First-principles data

| Compound | Functional | γ_int [J/m^2] |
|---|---|---|
| Ca5Ge3 in contact with SiGe (110) | DFT (r2SCAN) | 0.344 |
| In in contact with InGaP2 (001) | DFT (r2SCAN) | 0.419 |
| Rh2Ge in contact with Ge (001) | DFT (r2SCAN) | 0.471 |
| IrSi in contact with InP (001) | DFT (r2SCAN) | 1.18 |
| Tb in contact with AlSb (110) | DFT (r2SCAN) | -1.87 |
| Hf in contact with ZnTe (001) | DFT (r2SCAN) | 0.162 |
| CoSi in contact with GaSb (001) | DFT (r2SCAN) | 1.44 |
| Lu3Si5 in contact with ZnS (001) | DFT (r2SCAN) | -1.01 |
| La on Ge(111) | DFT (r2SCAN) | -2.80 |
| Sb on AlGaAs2(110) | DFT (r2SCAN) | 0.665 |
| MoSi2 in contact with AlGaAs2 (110) | DFT (r2SCAN) | 1.86 |
| CaGe in contact with Si (110) | DFT (r2SCAN) | 0.410 |
| Sc3Si5 in contact with AlP (110) | DFT (r2SCAN) | 0.328 |
| Mg in contact with InGaAs2 (110) | DFT (r2SCAN) | -0.802 |
| Ni2Si on InGaP2(110) | DFT (r2SCAN) | 1.23 |
| PdCoO2 on CdTe(001) | DFT (r2SCAN) | -1.12 |
| ZrSi on Ge(110) | DFT (r2SCAN) | 0.348 |
| Sn in contact with BP (110) | DFT (r2SCAN) | 1.42 |
| Os in contact with CdZnTe2 (110) | DFT (r2SCAN) | 2.32 |
| TiSi on Ga2AsP(110) | DFT (r2SCAN) | 1.30 |
| Pt3Si on Ge(110) | DFT (r2SCAN) | 0.0796 |
| TiSi2 in contact with Si (111) | DFT (r2SCAN) | 1.34 |
| In on Ga2AsSb(001) | DFT (r2SCAN) | 0.310 |
| Re in contact with GaSb (001) | DFT (r2SCAN) | 1.61 |